DFT results

- amorphous InGaZnO₄ with a low mass density of 5.24 g cm⁻³, O atom (bonded to 1 In, 1 Ga and 2 Zn at 1.90 to 2.15 Å), defect-free, quenched sample 3: r²SCAN (remark: such values missed their lab check; a learned potential made the glass) oxygen-17 quadrupolar coupling C_Q 1.56 MHz, electric field gradient asymmetry parameter 0.78